Simulation summary

formula; symmetry; case; observed; theory; remark; result
Mn4SnTi; F-43m; neutral Sn_Ti, supercell of 24 atoms; -; PBEsol+DMFT; -; "largest lasting magnetic moment of any d shell in the paramagnetic regime 1.044 μ_B; instantaneous d-shell moment (maximum over sites) 2.221 μ_B"
AlB2-type TiB2; P6/mmm; Zn substituting for Ti, 1 in 8; -; r²SCAN; -; energy of substitution 5.21 eV
Te2Se; R3m; sheet, 2 layers; -; HSEsol; -; theoretical energy band gap 0.63 eV
PtTaTe5; Cmcm; neutral H_i, supercell of 42 atoms; -; r²SCAN+rVV10; -; D(E) averaged from about 0.4 eV below to about 0.4 eV above EF 0.250 states/eV per atom
MgPd6Zn5(010) surface; Cmmm; film thickness 18.4 Å; -; r²SCAN+D3(BJ); -; surface formation energy 1.94 J m⁻²
As2Fe3Ti2; R3m; Y_Ti (13-fold site), Y doping level: 7.14%; -; GGA-PBEsol; -; "theoretical largest energy gap near the Fermi level 0.625 eV; theoretical energy separation between the highest filled and lowest empty states 0.000 eV"
GeSeTe; P3m1; sheet, 1 layer; -; r²SCAN+rVV10; doubtful; work function φ 5.35 eV
MgO2Zn; P2/m; N_O (next to 4 Mg and 2 Zn), 1-in-16 replacement; Mg0.5Zn0.5O (alloy): band gap = 4.5 eV (film); DFT-LDA; -; "theoretical largest energy gap near the Fermi level 1.470 eV; theoretical energy separation between the highest filled and lowest empty states 0.000 eV"